Calculated properties

Within HSE06-D3(BJ)//r²SCAN+rVV10, the reaction Fe* + 2 Cl* + Hhfac(g) → Fe vacancy + FeCl(hfac)(g) + HCl(g) at a top Fe atom (originally bonded to 5 Cl) on FeCl2(10-14) surface (surface area of 1.50 nm² per cell) (remark: r2SCAN+rVV10 missed its lab check on which materials etch; includes a rearrangement of the surface; the vacancy's form may be peculiar to r2SCAN+rVV10) is found to have an energy of the overall reaction per atom removed of 3.29 eV.
P on Si's site next to a vacancy of N in beta-Si3N4 in P63/m (on the N site with 3 Si neighbours at a mean 1.74 Å, net spin 0 μB at charge -2 and 1 μB at charge -3) was studied in r²SCAN (remark: it has rearranged away from the named sites; such values missed their lab check), where its energy released on relaxing charge state -2 from the equilibrium geometry of charge state -3 to its own equals 1.03 eV, its Huang–Rhys factor S for relaxation in charge state -2 from the geometry of charge state -3 equals 21, its effective phonon energy at charge -2, -2/-3 configuration coordinate equals 42 meV, its energy released on relaxing charge state -3 from the equilibrium geometry of charge state -2 to its own equals 1.55 eV, its Huang–Rhys factor S for relaxation in charge state -3 from the geometry of charge state -2 equals 57 and its effective phonon energy at charge -3, -2/-3 configuration coordinate equals 24 meV.
Within rev-vdW-DF2 with spin-orbit coupling, a bilayer of GaSe-type In2SSe (S-In-In-Se from the bottom) in AbbA CaaC stacking (stacking listed bottom to top, anions in uppercase) (remark: not checked against measurements) is found to have a calculated E_gap of 1.06 eV.
The reaction As-Se + H2 → As-H + H-Se of one molecule with one As-Se bond in vitreous As2Se3 (at a typical As–Se–As linkage of 85°, breaking bond 2.45 Å, target As bonded to 3 Se, leaving Se to 2 As) was studied in transition-state theory on r²SCAN+rVV10 (remark: not checked against measurements; a learned potential made the glass; no tunnelling or back reaction), where its lg A at 25 °C (prefactor A in s⁻¹, incl. ZPVE contribution) equals 13.5, its log10(k/s⁻¹) at 400 °C, with the molecule already next to the bond equals 5.2, its log10 of the reaction rate per bond in s⁻¹ at 400 °C, in equilibrium with the gas at 1 bar equals -5.0, its lg A at 400 °C (prefactor A in s⁻¹, incl. ZPVE contribution) equals 12.9, its log10(k/s⁻¹) at 900 °C, with the molecule already next to the bond equals 8.2 and its log10 of the reaction rate per bond in s⁻¹ at 900 °C, in equilibrium with the gas at 1 bar equals 0.0.
Within DD-r²SCAN, a pair made of an O vacancy and a Sn atom occupying a Ga lattice site (V_O–Sn_Ga) in monoclinic gallium sesquioxide (on the 6-fold O-coordinated Ga site (mean Ga–O 2.00 Å) and the 4-fold Ga-coordinated O site (mean O–Ga 2.01 Å), magnetic moment 1 μB in the +2 charge state and 0 μB in the +1 state, metastable configuration for charges +2 and +1) (remark: one charge is never the lowest (negative U); the pair isn't bound at some charges; such values missed their lab check) is found to have a PL band width W(0 K) for electron capture by the +2 state of 0.47 eV.
The band of the antisymmetric deformation of CH3 bonded to Si (mixed with the umbrella of CH3 bonded to N; 6 modes per cell) at the reacting site after the step SiMe3(NMe2) → SiMe3* + NMe2* on Cu(110) (clean) (in-plane cell area of 1.1 nm²) was studied in r²SCAN+rVV10 (remark: not checked against measurements; the product may have lower forms), where its infrared intensity I_⊥ (per cell, field perpendicular to the surface plane) equals 1.6 km/mol.
Within RPBE ΔSCF on r²SCAN+rVV10 geometries, a surface W atom (bonded to 10 W, and to 2 Si of the adsorbate; 0.1 Å above the adsorbate-free surface's top heavy atom) beside intact adsorbed Si2H6 on W(110) (clean surface) (surface concentration Γ = 0.88 nm⁻²) (remark: its lab check passed, but had no case like this; partly dissociated, with a bond stretched by over 18%; at best metastable, as a reacted form is lower) is found to have a W 4f7/2 core-level binding energy relative to E_F (calibrated against one experimental peak) of 31.14 eV and a tungsten 4f7/2 core-electron binding energy shift (ΔCEBE) from the same level in the substrate of -0.25 eV.
Within PBEsol on rescaled r²SCAN geometries, an additional C atom in a-Al60Ti40 (mean across simulation boxes, uncorrected for zero-point motion) (remark: not checked against measurements; a learned potential made the glass) is found to have a heat of solution per atom at the most favorable site, relative to diamond of -1.12 eV.
A pair made of the Cr interstitial and a substitutional Au atom (Cr_i–Au_Si) in Si (elemental silicon) (charge -1, spin 2, about Cs symmetry, nucleus: Si with 4 Si at 2.32 to 2.36 Å, 4.83 Å from the atom with the most spin) was studied in HSE (remark: sensitive to the k-mesh), where its net spin within the atom's Voronoi cell equals 0.025 electrons, its atomic s spin population ρ_s (PAW sphere) equals 0.006 electrons, its atomic p spin population ρ_p (PAW sphere) equals 0.006 electrons and its d-orbital spin population in the atom's PAW sphere equals 0.002 electrons.
Within r²SCAN+rVV10, the reaction Si-Si + H2 → Si-H + H-Si of one molecule with one Si-Si bond in a-SiO_x with x = 1.5 (simulation cell: Si44O66) (at one 2.41 Å bond picked as typical, with the attacked Si bonded to 4 Si, and the leaving Si to 2 O and 2 Si at angles of 102°, 110° and 118° to the bond, before the molecule comes) (remark: the glass is a bond-switching model) is found to have a q_Bader(attacked Si) of 0.24 e and a net atomic charge of the leaving Si from Bader analysis of 1.77 e.
Within r²SCAN, an In atom (bonded to 5 O; 3.05 Å from the defect) at an O vacancy holding two H (charge 0; as two H on metals; the missing O was bonded to 2 In and 2 Zn; nearest metals Zn at 1.9 Å, In at 2.2 Å, In at 2.5 Å, Zn at 2.7 Å and Zn at 3.6 Å) in amorphous In-Zn oxide (In:Zn = 1:5) (remark: such values missed their lab check, which had only other elements; a learned potential made the glass) is found to have a ¹¹⁵In quadrupolar coupling constant C_Q of 350 MHz and a quadrupole asymmetry parameter η of 0.73.
Within ωB97M-V/C-PCM//B3LYP-D4, the aqueous cleavage of the Si-F bond of Si(OH)3-F by OH⁻ (6 further explicit waters, etchant at 1 mol/L, associative path) (remark: this method missed its lab check) is found to have a ΔG of the reactant complex vs. separated reactants (25 °C) of -32.3 kJ mol⁻¹, a Gibbs energy of activation for TS1 measured from the separated reactants (Si-O formation and H transfer, 25 °C) of 21.3 kJ mol⁻¹, a Gibbs free energy change for forming the intermediate adduct from the separated reactants at 25 °C of -25.9 kJ mol⁻¹, a ΔG_TS2 relative to the free reactants (Si-F breaking, T = 25 °C) of -2.2 kJ mol⁻¹ and a ΔG_PC relative to isolated reactants (T = 25 °C) of -44.0 kJ mol⁻¹.